We ran DFT (PBEsol) on Hf migration by the interstitial mechanism in zinc-blende SiGe (F-43m) (an ordered alloy, path: the lowest for long-range travel, charge +1) (remark: a change of spin could lower the barrier; not checked against measurements) and found that its lowest principal value of the saddle's elastic dipole less the ground state's orientation average (positive if it expands the crystal) is 0.7 eV, its middle principal value of the saddle's elastic dipole less the ground state's orientation average (positive if it expands the crystal) is 8.5 eV and its highest principal value of the saddle's elastic dipole less the ground state's orientation average (positive if it expands the crystal) is 8.5 eV.
We ran DFT (r2SCAN) on interstitial Zn diffusion in alpha-quartz silicon(IV) oxide (path: the lowest for long-range travel along one line, charge +2) (remark: not checked against measurements) and found that its lowest principal value of the saddle's elastic dipole less the ground state's orientation average (positive if it expands the crystal) is -2.4 eV, its middle principal value of the saddle's elastic dipole less the ground state's orientation average (positive if it expands the crystal) is -1.7 eV and its highest principal value of the saddle's elastic dipole less the ground state's orientation average (positive if it expands the crystal) is 2.4 eV.
When interstitial He diffusion in alpha-wolfram (path: the lowest for long-range travel) is calculated with RPBE (remark: the same calculation in PBEsol missed its lab check), the lowest principal value of the saddle's elastic dipole less the ground state's orientation average (positive if it expands the crystal) is -1.3 eV, the middle principal value of the saddle's elastic dipole less the ground state's orientation average (positive if it expands the crystal) is 1.3 eV and the highest principal value of the saddle's elastic dipole less the ground state's orientation average (positive if it expands the crystal) is 1.7 eV.
We ran DFT (r2SCAN) on diffusion of the Sn(In)-V(In) complex in bixbyite diindium trioxide (path: the lowest for long-range travel, charge -2) (remark: a rival form or path lies close; not checked against measurements) and found that its lowest principal value of the saddle's elastic dipole less the ground state's orientation average (positive if it expands the crystal) is -5.8 eV, its middle principal value of the saddle's elastic dipole less the ground state's orientation average (positive if it expands the crystal) is 2.9 eV and its highest principal value of the saddle's elastic dipole less the ground state's orientation average (positive if it expands the crystal) is 7.2 eV.
When diffusion of the Si(Mo)-V(Mo) complex in body-centered cubic molybdenum (path: the lowest for long-range travel) is calculated with DFT (r2SCAN) (remark: a rival form or path lies close; the same calculation in PBEsol missed its lab check), the lowest principal value of the saddle's elastic dipole less the ground state's orientation average (positive if it expands the crystal) is -4.6 eV, the middle principal value of the saddle's elastic dipole less the ground state's orientation average (positive if it expands the crystal) is 0.9 eV and the highest principal value of the saddle's elastic dipole less the ground state's orientation average (positive if it expands the crystal) is 3.0 eV.
When interstitial As diffusion in hexagonal germanium(IV) oxide (path: the lowest for long-range travel along one line, charge +3) is calculated with DFT (r2SCAN) (remark: a rival form or path lies close; not checked against measurements), the lowest principal value of the saddle's elastic dipole less the ground state's orientation average (positive if it expands the crystal) is -7.0 eV, the middle principal value of the saddle's elastic dipole less the ground state's orientation average (positive if it expands the crystal) is 0.0 eV and the highest principal value of the saddle's elastic dipole less the ground state's orientation average (positive if it expands the crystal) is 2.7 eV.
We ran DFT (PBEsol) on interstitial Al diffusion in zinc-blende gallium monophosphide (path: the lowest for long-range travel, charge +1) (remark: a rival form or path lies close; not checked against measurements) and found that its lowest principal value of the saddle's elastic dipole less the ground state's orientation average (positive if it expands the crystal) is -1.8 eV, its middle principal value of the saddle's elastic dipole less the ground state's orientation average (positive if it expands the crystal) is -1.8 eV and its highest principal value of the saddle's elastic dipole less the ground state's orientation average (positive if it expands the crystal) is 8.7 eV.
We ran DFT (PBEsol) on interstitial Ti diffusion in zinc-blende gallium monoarsenide (path: the lowest for long-range travel, charge +2) (remark: the same calculation in r2SCAN missed its lab check) and found that its lowest principal value of the saddle's elastic dipole less the ground state's orientation average (positive if it expands the crystal) is 3.9 eV, its middle principal value of the saddle's elastic dipole less the ground state's orientation average (positive if it expands the crystal) is 5.5 eV and its highest principal value of the saddle's elastic dipole less the ground state's orientation average (positive if it expands the crystal) is 5.8 eV.
We ran hybrid DFT (HSE06) on C migration by the interstitial mechanism in hexagonal La2O3 (P-3m1) (path: the lowest for long-range travel within one plane, charge -2) (remark: a rival form or path lies close; not checked against measurements) and found that its lowest principal value of the saddle's elastic dipole less the ground state's orientation average (positive if it expands the crystal) is -6.1 eV, its middle principal value of the saddle's elastic dipole less the ground state's orientation average (positive if it expands the crystal) is -1.2 eV and its highest principal value of the saddle's elastic dipole less the ground state's orientation average (positive if it expands the crystal) is 10.4 eV.
We ran DFT (PBEsol) on S migration by the interstitial mechanism in beta-Si3N4 (P63/m) (path: the lowest for long-range travel along one line, charge 0) (remark: not checked against measurements) and found that its lowest principal value of the saddle's elastic dipole less the ground state's orientation average (positive if it expands the crystal) is -11.9 eV, its middle principal value of the saddle's elastic dipole less the ground state's orientation average (positive if it expands the crystal) is -0.8 eV and its highest principal value of the saddle's elastic dipole less the ground state's orientation average (positive if it expands the crystal) is 5.0 eV.
We ran DFT (PBEsol) on diffusion of the Cu(Ru)-V(Ru) complex in hcp elemental ruthenium (P6₃/mmc) (path: the lowest for long-range travel) (remark: this method missed its lab check) and found that its lowest principal value of the saddle's elastic dipole less the ground state's orientation average (positive if it expands the crystal) is -1.3 eV, its middle principal value of the saddle's elastic dipole less the ground state's orientation average (positive if it expands the crystal) is -0.4 eV and its highest principal value of the saddle's elastic dipole less the ground state's orientation average (positive if it expands the crystal) is 12.0 eV.
We ran DFT (PBEsol) on interstitial Ag diffusion in germanium-I (path: the lowest for long-range travel, charge +1) (remark: the same calculation in r2SCAN missed its lab check) and found that its lowest principal value of the saddle's elastic dipole less the ground state's orientation average (positive if it expands the crystal) is -1.1 eV, its middle principal value of the saddle's elastic dipole less the ground state's orientation average (positive if it expands the crystal) is 2.8 eV and its highest principal value of the saddle's elastic dipole less the ground state's orientation average (positive if it expands the crystal) is 2.8 eV.
When Au migration by the interstitial mechanism in HfZrO4 (Pc) (an ordered alloy, path: the lowest for long-range travel along one line, charge +3) is calculated with DFT (PBEsol) (remark: depends on the cell's size; a rival form or path lies close; not checked against measurements), the lowest principal value of the saddle's elastic dipole less the ground state's orientation average (positive if it expands the crystal) is -17.9 eV, the middle principal value of the saddle's elastic dipole less the ground state's orientation average (positive if it expands the crystal) is -5.2 eV and the highest principal value of the saddle's elastic dipole less the ground state's orientation average (positive if it expands the crystal) is 10.1 eV.
When Al migration by the vacancy mechanism in β-Ga2O3 (C2/m) (path: the lowest for long-range travel along one line, on Ga's site, paired with a vacancy of Ga, charge -3) is calculated with DFT (PBEsol) (remark: depends on the cell's size; a rival form or path lies close; not checked against measurements), the lowest principal value of the saddle's elastic dipole less the ground state's orientation average (positive if it expands the crystal) is -2.5 eV, the middle principal value of the saddle's elastic dipole less the ground state's orientation average (positive if it expands the crystal) is 10.9 eV and the highest principal value of the saddle's elastic dipole less the ground state's orientation average (positive if it expands the crystal) is 12.5 eV.
We ran DFT (r2SCAN) on diffusion of the B(Al)-V(Al) complex in wurtzite aluminium nitride (path: the lowest for long-range travel within one plane, charge -3) (remark: a rival form or path lies close; not checked against measurements) and found that its lowest principal value of the saddle's elastic dipole less the ground state's orientation average (positive if it expands the crystal) is -8.9 eV, its middle principal value of the saddle's elastic dipole less the ground state's orientation average (positive if it expands the crystal) is 3.2 eV and its highest principal value of the saddle's elastic dipole less the ground state's orientation average (positive if it expands the crystal) is 8.2 eV.
When Bi migration by the vacancy mechanism in 4H-SiC (P63mc) (path: the lowest for long-range travel within one plane, on Si's site, paired with a vacancy of Si, charge -2) is calculated with DFT (r2SCAN) (remark: a rival form or path lies close; the supercell may bias an open shell's anisotropy; not checked against measurements), the lowest principal value of the saddle's elastic dipole less the ground state's orientation average (positive if it expands the crystal) is -14.2 eV, the middle principal value of the saddle's elastic dipole less the ground state's orientation average (positive if it expands the crystal) is 11.9 eV and the highest principal value of the saddle's elastic dipole less the ground state's orientation average (positive if it expands the crystal) is 33.8 eV.
We ran DFT (PBEsol) on interstitial Ti diffusion in o-hafnium(IV) oxide (Pca2₁) (path: the lowest for long-range travel along one line, charge +2) (remark: depends on the cell's size; a change of spin could lower the barrier; the supercell may bias an open shell's anisotropy; not checked against measurements) and found that its lowest principal value of the saddle's elastic dipole less the ground state's orientation average (positive if it expands the crystal) is -15.9 eV, its middle principal value of the saddle's elastic dipole less the ground state's orientation average (positive if it expands the crystal) is -3.1 eV and its highest principal value of the saddle's elastic dipole less the ground state's orientation average (positive if it expands the crystal) is 13.6 eV.
When interstitial Mg diffusion in sinoite (disilicon dinitride oxide) (path: the lowest for long-range travel along one line, charge +2) is calculated with hybrid DFT (HSE06) (remark: not checked against measurements), the lowest principal value of the saddle's elastic dipole less the ground state's orientation average (positive if it expands the crystal) is 1.8 eV, the middle principal value of the saddle's elastic dipole less the ground state's orientation average (positive if it expands the crystal) is 7.9 eV and the highest principal value of the saddle's elastic dipole less the ground state's orientation average (positive if it expands the crystal) is 13.7 eV.
We ran DFT (PBEsol) on diffusion of the In(Ti)-V(Ti) complex in hexagonal close-packed titanium (path: the lowest for long-range travel within one plane) (remark: a rival form or path lies close; this method missed its lab check) and found that its lowest principal value of the saddle's elastic dipole less the ground state's orientation average (positive if it expands the crystal) is -6.1 eV, its middle principal value of the saddle's elastic dipole less the ground state's orientation average (positive if it expands the crystal) is -1.4 eV and its highest principal value of the saddle's elastic dipole less the ground state's orientation average (positive if it expands the crystal) is 3.0 eV.
When diffusion of the N(O)-V(O) complex in rhombohedral lanthanum aluminium oxide (R-3c) (path: the lowest for long-range travel, charge +1) is calculated with DFT (r2SCAN) (remark: rough, as the host's stress is far from linear; a rival form or path lies close; an unconfirmed saddle; not checked against measurements), the lowest principal value of the saddle's elastic dipole less the ground state's orientation average (positive if it expands the crystal) is -2.9 eV, the middle principal value of the saddle's elastic dipole less the ground state's orientation average (positive if it expands the crystal) is 7.1 eV and the highest principal value of the saddle's elastic dipole less the ground state's orientation average (positive if it expands the crystal) is 10.2 eV.
We ran hybrid DFT (HSE06) on diffusion of the Al(Mg)-V(Mg) complex in rock-salt magnesium monoxide (path: the lowest for long-range travel, charge -1) (remark: a rival form or path lies close; not checked against measurements) and found that its lowest principal value of the saddle's elastic dipole less the ground state's orientation average (positive if it expands the crystal) is 1.5 eV, its middle principal value of the saddle's elastic dipole less the ground state's orientation average (positive if it expands the crystal) is 6.1 eV and its highest principal value of the saddle's elastic dipole less the ground state's orientation average (positive if it expands the crystal) is 12.2 eV.
When interstitial O diffusion in face-centered cubic elemental rhodium (path: the lowest for long-range travel) is calculated with DFT (r2SCAN) (remark: the same calculation in PBEsol missed its lab check), the lowest principal value of the saddle's elastic dipole less the ground state's orientation average (positive if it expands the crystal) is -6.0 eV, the middle principal value of the saddle's elastic dipole less the ground state's orientation average (positive if it expands the crystal) is 4.8 eV and the highest principal value of the saddle's elastic dipole less the ground state's orientation average (positive if it expands the crystal) is 4.8 eV.
We ran DFT (PBEsol) on B migration by the interstitial mechanism in wurtzite ZnO (P63mc) (path: the lowest for long-range travel within one plane, charge +3) (remark: not checked against measurements) and found that its lowest principal value of the saddle's elastic dipole less the ground state's orientation average (positive if it expands the crystal) is -6.1 eV, its middle principal value of the saddle's elastic dipole less the ground state's orientation average (positive if it expands the crystal) is -4.7 eV and its highest principal value of the saddle's elastic dipole less the ground state's orientation average (positive if it expands the crystal) is 0.4 eV.
When interstitial Zr diffusion in diamond cubic elemental silicon (path: the lowest for long-range travel, charge +1) is calculated with hybrid DFT (HSE06) (remark: a change of spin could lower the barrier; the same calculation in r2SCAN missed its lab check), the lowest principal value of the saddle's elastic dipole less the ground state's orientation average (positive if it expands the crystal) is -3.7 eV, the middle principal value of the saddle's elastic dipole less the ground state's orientation average (positive if it expands the crystal) is 7.6 eV and the highest principal value of the saddle's elastic dipole less the ground state's orientation average (positive if it expands the crystal) is 11.5 eV.
We ran hybrid DFT (HSE06) on interstitial H diffusion in m-zirconium(IV) oxide (path: the lowest for long-range travel within one plane, charge -1) (remark: not checked against measurements) and found that its lowest principal value of the saddle's elastic dipole less the ground state's orientation average (positive if it expands the crystal) is -3.0 eV, its middle principal value of the saddle's elastic dipole less the ground state's orientation average (positive if it expands the crystal) is 0.3 eV and its highest principal value of the saddle's elastic dipole less the ground state's orientation average (positive if it expands the crystal) is 7.0 eV.
We ran RPBE on interstitial B diffusion in face-centered cubic iridium (path: the lowest for long-range travel) (remark: the same calculation in PBEsol missed its lab check) and found that its lowest principal value of the saddle's elastic dipole less the ground state's orientation average (positive if it expands the crystal) is -6.2 eV, its middle principal value of the saddle's elastic dipole less the ground state's orientation average (positive if it expands the crystal) is 13.3 eV and its highest principal value of the saddle's elastic dipole less the ground state's orientation average (positive if it expands the crystal) is 13.3 eV.
When diffusion of the Zn(Al)-V(Al) complex in sapphire (aluminum(III) oxide) (path: the lowest for long-range travel along one line, charge -4) is calculated with DFT (r2SCAN) (remark: the pair may not be bound; a rival form or path lies close; not checked against measurements), the lowest principal value of the saddle's elastic dipole less the ground state's orientation average (positive if it expands the crystal) is -0.3 eV, the middle principal value of the saddle's elastic dipole less the ground state's orientation average (positive if it expands the crystal) is 4.3 eV and the highest principal value of the saddle's elastic dipole less the ground state's orientation average (positive if it expands the crystal) is 16.9 eV.
We ran RPBE on interstitial C diffusion in bcc columbium (path: the lowest for long-range travel) (remark: an unconfirmed saddle; the same calculation in PBEsol missed its lab check) and found that its lowest principal value of the saddle's elastic dipole less the ground state's orientation average (positive if it expands the crystal) is -3.9 eV, its middle principal value of the saddle's elastic dipole less the ground state's orientation average (positive if it expands the crystal) is 3.6 eV and its highest principal value of the saddle's elastic dipole less the ground state's orientation average (positive if it expands the crystal) is 3.6 eV.
We ran DFT (r2SCAN) on diffusion of the F(N)-V(N) complex in WC-type tantalum(III) nitride (path: the lowest for long-range travel within one plane) (remark: a rival form or path lies close; a doubtful electronic state; not checked against measurements) and found that its lowest principal value of the saddle's elastic dipole less the ground state's orientation average (positive if it expands the crystal) is 0.5 eV, its middle principal value of the saddle's elastic dipole less the ground state's orientation average (positive if it expands the crystal) is 8.1 eV and its highest principal value of the saddle's elastic dipole less the ground state's orientation average (positive if it expands the crystal) is 11.8 eV.
We ran DFT (PBEsol) on diffusion of the Mg(Co)-V(Co) complex in CaF2-type cobalt disilicide (path: the lowest for long-range travel) (remark: not checked against measurements) and found that its lowest principal value of the saddle's elastic dipole less the ground state's orientation average (positive if it expands the crystal) is 0.0 eV, its middle principal value of the saddle's elastic dipole less the ground state's orientation average (positive if it expands the crystal) is 6.1 eV and its highest principal value of the saddle's elastic dipole less the ground state's orientation average (positive if it expands the crystal) is 8.7 eV.
We ran hybrid DFT (HSE06) on diffusion of the P(As)-V(As) complex in CuAu-I ordered In₀.₅Ga₀.₅As (an ordered alloy, path: the lowest for long-range travel within one plane, charge +1) (remark: a rival form or path lies close; not checked against measurements) and found that its lowest principal value of the saddle's elastic dipole less the ground state's orientation average (positive if it expands the crystal) is 0.7 eV, its middle principal value of the saddle's elastic dipole less the ground state's orientation average (positive if it expands the crystal) is 2.6 eV and its highest principal value of the saddle's elastic dipole less the ground state's orientation average (positive if it expands the crystal) is 14.3 eV.
When interstitial N diffusion in anatase titanium(IV) oxide (path: the lowest for long-range travel, charge +3) is calculated with hybrid DFT (HSE06) (remark: not checked against measurements), the lowest principal value of the saddle's elastic dipole less the ground state's orientation average (positive if it expands the crystal) is -4.0 eV, the middle principal value of the saddle's elastic dipole less the ground state's orientation average (positive if it expands the crystal) is -3.0 eV and the highest principal value of the saddle's elastic dipole less the ground state's orientation average (positive if it expands the crystal) is 3.9 eV.